Q: What does transition-state theory on r2SCAN+rVV10 give for tetraisopropoxohafnium adsorbed on a full inhibitor layer of (dimethylamino)trimethylsilane (bound by SiMe3(NMe2) + H* → SiC3H9* + C2H7N; 2.5 per nm²) on amorphous HfO2 surface with an OH density of 6.7 nm⁻² (1.19 nm² of surface per supercell) (remark: not checked against measurements; crowded by its periodic images; one patch of a glass that a learned potential made; with estimated vibrations)?
A: The Arrhenius activation energy of molecular desorption (250 °C) is 0.94 eV, the log10 of the prefactor of molecular desorption in s⁻¹ (250 °C) is 19.9, the log10 of the rate constant of molecular desorption in s⁻¹ (150 °C) is 8.6, the log10 of the rate constant of molecular desorption in s⁻¹ (250 °C) is 10.8 and the log10 of the rate constant of molecular desorption in s⁻¹ (350 °C) is 12.2.

Q: What does transition-state theory on rev-vdW-DF2//r2SCAN+rVV10 give for the reaction [C6H5N]H* + Al(iBu)3 → [C6H5N]Al(iBu)2* + isobutane (Al(iBu)3 = triisobutylaluminium) at a full inhibitor layer of aniline (bound by aniline → C6H6N* + ½ H2; 2.7 per nm²) on bare W(110) (1.48 nm² cell, gas at 10 Pa) (remark: not checked against measurements; with estimated vibrations)?
A: The Arrhenius activation energy of the reaction from the adsorbed state (250 °C) is 1.09 eV, the log10 of the rate constant of the reaction from the adsorbed state in s⁻¹ (250 °C) is 2.6, the log10 of the reverse rate constant in s⁻¹ (250 °C) is -2.7, the Arrhenius activation energy of desorption of the gaseous product (250 °C) is 0.60 eV, the log10 of the rate constant of desorption of the gaseous product in s⁻¹ (250 °C) is 10.5 and the log10 of the reaction probability per collision (250 °C) is -5.9.

Task: estimate the optB88-vdW//r2SCAN+rVV10 result for the reaction HfCl4 → HfCl4 (which only trades Cl with the surface, and is left with no bond to it) on (0001) surface of β-Si3N4 bearing 6.0 chlorine atoms and 6.0 NH groups per square nanometer (1.50 nm² of surface per supercell) (remark: r2SCAN+rVV10 missed its lab check on barriers).
Answer: activation barrier (from the adsorbed state) 1.58 eV and transition-state energy (relative to the separated reactants) 1.14 eV

Task: estimate the transition-state theory on rev-vdW-DF2//r2SCAN+rVV10 result for the reaction TiCl4 → TiCl3* + Cl* at a full inhibitor layer of acetic acid (bound by AcOH → C2H3O2* + ½ H2; 7.6 per nm²), less one molecule per cell, on bare Ru(0001) surface (1.57 nm² supercell, gas pressure 10 Pa) (remark: not checked against measurements; an inhibitor lifts off the surface, over an unknown barrier; from a constrained structure, not a true saddle; includes a rearrangement of the surface; the top may be a constrained point on the way into the layer; with estimated vibrations).
Answer: log10 of the rate constant of the reaction from the adsorbed state in s⁻¹ (250 °C) 3.4

Task: estimate the transition-state theory on rev-vdW-DF2//r2SCAN+rVV10 result for the reaction N-H* + Hf(MeCp)2Me(OMe) → N-Hf(MeCp)2Me* + MeOH (Hf(MeCp)2Me(OMe) = methoxo(methyl)bis(methylcyclopentadienyl)hafnium) on α-cristobalite SiO2(101) with 4.9 NH2 per nm² (1.63 nm² cell, gas at 10 Pa) (remark: this method missed its lab check on sticking probabilities; the slab has a lower form; the surface is metastable, as it has a lower form).
Answer: Arrhenius activation energy of the reaction from the adsorbed state (250 °C) 1.18 eV, log10 of the rate constant of the reaction from the adsorbed state in s⁻¹ (250 °C) -1.4, log10 of the reverse rate constant in s⁻¹ (250 °C) 13.0 and log10 of the reaction probability per collision (250 °C) -13.2

Q: What does transition-state theory on optB88-vdW//r2SCAN+rVV10 (no better than guessing on published processes) give for the initial uptake of MoF6 with no inhibitor on bare Mo(110) versus hydroxylated wurtzite ZnO(0001), with 5.6 bridging OH per nm² (precursor supplied at 10 Pa) (remark: r2SCAN+rVV10 missed its lab check on sticking probabilities; first steps on ideal surfaces, not a film's selectivity; this approach missed its lab check on selectivity; uptake on Mo(110) may be too high; uptake on ZnO may be too high)?
A: The log10 of the uptake rate on Mo(110) over that on ZnO (250 °C) is 0.0, the log10 of the uptake rate on Mo(110) over that on ZnO (400 °C) is 0.0 and the log10 of the uptake rate on Mo(110) over that on ZnO (550 °C) is 0.0.

Q: What does transition-state theory on rev-vdW-DF2//r2SCAN+rVV10 give for the reaction Al(iBu)3 → Al(iBu)2* + iBu* (Al(iBu)3 = triisobutylaluminium) on bare Cu(111) surface (1.48 nm² supercell, gas pressure 10 Pa) (remark: this method missed its lab check on sticking probabilities)?
A: The log10 of the rate constant of the reaction from the adsorbed state in s⁻¹ (250 °C) is 10.4.

Q: What does rev-vdW-DF2//r2SCAN+rVV10 give for the reaction O-H* + SiHCl3 → O-SiCl3* + H2 on amorphous Al2O3 surface with an OH density of 7.2 nm⁻² (1.11 nm² of surface per supercell) (remark: r2SCAN+rVV10 missed its lab check on barriers; a higher saddle may lie on the way; includes a surface proton's move; one patch of a glass that a learned potential made; other bonds change too; the slab has a lower form)?
A: The activation barrier (from the adsorbed state) is 0.65 eV.

Q: What does rev-vdW-DF2//r2SCAN+rVV10 give for the reaction Hf(NMe2)4 → Hf(NMe2)3* + NMe2* (Hf(NMe2)4 = tetrakis(dimethylamido)hafnium) at a full inhibitor layer of butylphosphonic acid (bound by BuPO3H2 → PC4H10O3* + ½ H2; 4.8 per nm²), less one molecule per cell, on bare Pt(111) surface (1.67 nm² of surface per supercell) (remark: not checked against measurements; a surface atom is drawn up, over an unknown barrier; from a constrained structure, not a true saddle; the reference layer relaxed to a lower form)?
A: The transition-state energy (relative to the separated reactants) is 3.28 eV, the activation barrier (from the adsorbed state) is 4.47 eV and the shift of the transition-state energy by the inhibitor (inhibited less uninhibited surface, each at its best site) is 5.83 eV.

Q: What does r2SCAN+rVV10 give for the reaction Mo(CO)3(cht·H)* + H2 → MoH(CO)3(cht·H)* + H* (with that H on an atom that held the fragment) on a-TiO2:OH (4.1 per nm²) with O-Mo(CO)3(cht·H)* from the O-H* + Mo(cht)(CO)3 step (1.46 nm² of surface per supercell) (remark: not checked against measurements; one patch of a glass that a learned potential made)?
A: The reaction energy (from the separated reactants to the adsorbed products) is 0.02 eV.

Task: estimate the transition-state theory on optB88-vdW//r2SCAN+rVV10 result for the reaction HfCl4 → HfCl3* + Cl* at a full inhibitor layer of (dimethylamino)trimethylsilane (bound by SiMe3(NMe2) → SiC5H14N* + ½ H2; 2.0 per nm²), less one molecule per cell, on bare Rh(111) surface (0.99 nm² supercell, gas pressure 10 Pa) (remark: not checked against measurements; its electronic state is in doubt; r2SCAN+rVV10's magnetism here may be an artefact; with estimated vibrations).
Answer: Arrhenius activation energy of the reaction from the adsorbed state (250 °C) 0.27 eV, log10 of the rate constant of the reaction from the adsorbed state in s⁻¹ (250 °C) 10.5, log10 of the reverse rate constant in s⁻¹ (250 °C) 6.4 and log10 of the forward rate per site in s⁻¹, ignoring the reverse reaction (250 °C) 4.1

Q: What does transition-state theory on rev-vdW-DF2//r2SCAN+rVV10 (no better than guessing on published processes) give for the initial uptake of tricarbonyl(2,3-dimethylbutadiene)ruthenium with no inhibitor on clean Ru(0001) versus clean amorphous HfO2 (precursor supplied at 10 Pa) (remark: this method missed its lab check on sticking probabilities; first steps on ideal surfaces, not a film's selectivity; one patch of a glass that a learned potential made; the limits are for a further step that takes 1 s or no time; this approach missed its lab check on selectivity; uptake on Ru(0001) may be too high)?
A: The lower limit of log10 of the uptake rate on Ru(0001) over that on bare HfO2 (150 °C) is 2.6, the lower limit of log10 of the uptake rate on Ru(0001) over that on bare HfO2 (250 °C) is 3.5, the lower limit of log10 of the uptake rate on Ru(0001) over that on bare HfO2 (350 °C) is 4.0, the upper limit of log10 of the uptake rate on Ru(0001) over that on bare HfO2 (150 °C) is 7.9, the upper limit of log10 of the uptake rate on Ru(0001) over that on bare HfO2 (250 °C) is 10.4 and the upper limit of log10 of the uptake rate on Ru(0001) over that on bare HfO2 (350 °C) is 9.8.

Q: What does transition-state theory on rev-vdW-DF2//r2SCAN+rVV10 give for the reaction Hf(NO3)4 → Hf(NO3)3* + NO3* on wurtzite CoO(0001) with 5.7 bridging OH per nm² (a model of native cobalt oxide) (1.40 nm² supercell, gas pressure 10 Pa) (remark: this method missed its lab check on sticking probabilities; a lower path may exist; this method nearly closes the oxide's gap)?
A: The log10 of the reverse rate constant in s⁻¹ (250 °C) is 0.7.

Q: What does rev-vdW-DF2//r2SCAN+rVV10 give for the reaction Si-H* + Ru(dmbd)(CO)3 → Si-Ru(CO)3(dmbd·H)* (Ru(dmbd)(CO)3 = tricarbonyl(2,3-dimethylbutadiene)ruthenium) on (2×1)-reconstructed Si(100) with each dimer capped by one OH and one H (OH groups all on the same side of the row) (1.18 nm² of surface per supercell) (remark: not checked against measurements)?
A: The reaction energy (from the separated reactants to the adsorbed products) is -0.28 eV.

Task: estimate the rev-vdW-DF2//r2SCAN+rVV10 result for the reaction Ta(NtBu)(NMe2)3 → Ta(NtBu)(NMe2)2* + NMe2* (Ta(NtBu)(NMe2)3 = (tert-butylimido)tris(dimethylamido)tantalum) at a full inhibitor layer of butanethiol (bound by BuSH → C4H9S* + ½ H2; 5.9 per nm²) on bare Mo(110) surface (1.54 nm² of surface per supercell) (remark: not checked against measurements; from a constrained structure, not a true saddle).
Answer: transition-state energy (relative to the separated reactants) 7.86 eV, activation barrier (from the adsorbed state) 8.41 eV and shift of the transition-state energy by the inhibitor (inhibited less uninhibited surface, each at its best site) 11.26 eV

Q: What does RPBE//r2SCAN+rVV10 give for the reaction F* + Hf(NMe2)4 → NMe2* + HfF(NMe2)3 (Hf(NMe2)4 = tetrakis(dimethylamido)hafnium) on (111) face of TiN with a complete fluorine adlayer in the bulk-continuation nitrogen sites (0.93 nm² of surface per supercell) (remark: not checked against measurements; the gaseous product is hardly bound there; the product isn't quite the equation's)?
A: The reaction energy (from the separated reactants to the adsorbed products) is 3.18 eV.

Q: What does optB88-vdW//r2SCAN+rVV10 give for the reaction Ru(cymene)(chd·H)* + H2 → RuH(cymene)* + chd·H2 on AlN(0001), with NH2 on three in four of the top Al atoms and NH3 on the rest, carrying the product of N-H* + Ru(cymene)(chd) → N-Ru(cymene)(chd·H)* (1.00 nm² cell) (remark: not checked against measurements; a higher saddle may lie on the way; a lower path may exist; the polar slab has an unscreened field; the precursor's own reaction is doubtful)?
A: The transition-state energy (relative to the separated reactants) is 1.18 eV and the largest barrier from a minimum on the path itself is 0.28 eV.

Task: estimate the transition-state theory on rev-vdW-DF2//r2SCAN+rVV10 (no better than guessing on published processes) result for the initial uptake of tetrakis(dimethylamido)hafnium with no inhibitor on θ-TaN(0001), with a full layer of NH in the places of the next N versus amorphous HfO2 with 6.7 OH per nm² (precursor supplied at 10 Pa) (remark: this method missed its lab check on sticking probabilities; first steps on ideal surfaces, not a film's selectivity; one patch of a glass that a learned potential made; this approach missed its lab check on selectivity).
Answer: log10 of the uptake rate on NH-covered TaN over that on HfO2 (150 °C) -12.8, log10 of the uptake rate on NH-covered TaN over that on HfO2 (250 °C) -12.4 and log10 of the uptake rate on NH-covered TaN over that on HfO2 (350 °C) -12.0

Task: estimate the transition-state theory on HSE06-D3(BJ)//r2SCAN+rVV10 result for the reaction O-[C6H11]* + Ru(EtCp)2 → O-Ru(EtCp)* + [C6H11]EtCp (Ru(EtCp)2 = bis(ethylcyclopentadienyl)ruthenium) at a full inhibitor layer of 3-hexyne (bound by hexyne + H* → C6H11*; 2.7 per nm²), less one molecule per cell, on amorphous WO3 with 4.1 × 10¹⁴ OH/cm² (model of W native oxide) (1.46 nm² supercell, gas pressure 10 Pa) (remark: not checked against measurements; from a constrained structure, not a true saddle; one patch of a glass that a learned potential made; the final products' energy is unknown; with estimated vibrations).
Answer: log10 of the net rate per site in s⁻¹, ignoring competing reactions (150 °C) -57.4, log10 of the net rate per site in s⁻¹, ignoring competing reactions (250 °C) -46.6 and log10 of the net rate per site in s⁻¹, ignoring competing reactions (350 °C) -39.3

Q: What does r2SCAN+rVV10 give for the reaction Ru(tmm)(CO)3 → Ru(tmm)(CO)2* + CO (Ru(tmm)(CO)3 = tricarbonyl(trimethylenemethane)ruthenium) at a full inhibitor layer of bis(dimethylamino)dimethylsilane (bound by SiMe2(NMe2)2 + H* → SiC4H12N* + C2H7N; 2.0 per nm²) on amorphous MoO3 with 4.1 OH/nm² (model of the native oxide on Mo) (1.46 nm² of surface per supercell) (remark: not checked against measurements; one patch of a glass that a learned potential made)?
A: The reaction energy (from the separated reactants to the adsorbed products) is 1.05 eV and the reaction energy (from the separated reactants to the separated products) is 1.17 eV.

Q: What does r2SCAN+rVV10 give for the reaction Ge-H* + AsH3 → Ge-AsH2* + H2 on Ge(100)-(2×1), with one H on each dimer atom (1.28 nm² cell) (remark: not checked against measurements)?
A: The reaction energy (from the separated reactants to the adsorbed products) is -0.55 eV, the reaction energy (from the separated reactants to the separated products) is -0.51 eV and the desorption energy of the gaseous product is 0.04 eV.

Q: What does optB88-vdW//r2SCAN+rVV10 give for H2 adsorbed on hydroxylated monoclinic ZrO2(-111), with 4.5 bridging OH per nm², carrying the product of Ru(dmbd)(CO)3 → Ru(dmbd)(CO)2* + CO (1.33 nm² cell) (remark: not checked against measurements)?
A: The molecular adsorption energy (negative if bound) is -0.20 eV.

Task: estimate the r2SCAN+rVV10 result for tetrakis(dimethylamido)hafnium adsorbed on a full inhibitor layer of (dimethylamino)trimethylsilane (bound by SiMe3(NMe2) → SiC5H14N* + ½ H2; 1.9 per nm²), less one molecule per cell, on bare Ir(111) surface (1.59 nm² of surface per supercell).
Answer: shortest distance from the molecule's N to the surface's Ir 2.14 Å, shortest distance from the molecule's Hf to the surface's Ir 2.74 Å, height of the precursor's Hf above the undisturbed layer's top heavy atom -2.3 Å and net Bader charge of the adsorbed molecule 0.31 e

Q: What does transition-state theory on ωB97M-V//r2SCAN+rVV10 give for the reaction Ge-H* + B2H6 → Ge-B2H5* + H2 on H/Si0.5Ge0.5(100)-(2×1) (two H per dimer, one on each atom) (1.22 nm² supercell, gas pressure 10 Pa) (remark: r2SCAN+rVV10 missed its lab check on sticking probabilities; one random arrangement of the alloy; other bonds change too)?
A: The Arrhenius activation energy of the reaction from the adsorbed state (250 °C) is 1.41 eV, the log10 of the rate constant of the reaction from the adsorbed state in s⁻¹ (250 °C) is -1.5, the log10 of the reverse rate constant in s⁻¹ (250 °C) is -1.9 and the log10 of the reaction probability per collision (250 °C) is -14.3.

Q: What does r2SCAN+rVV10 give for the reaction hexyne → C6H9* + H* (by C-H scission, on the surface's metal atoms; hexyne = 3-hexyne) on bare TaN(100), cubic phase, distorted (1.54 nm² of surface per supercell) (remark: this method missed its lab check on barriers; a structure isn't fully relaxed; the ideal slab's distortion is peculiar to this cell)?
A: The activation barrier (from the adsorbed state) is 1.11 eV and the transition-state energy (relative to the separated reactants) is -1.36 eV.